DFT results

DFT (PBEsol) gives antiperovskite Li3OCl ((111) in-plane biaxial strain of +2.25%, no out-of-plane cell relaxation) a static dielectric constant of 17.9.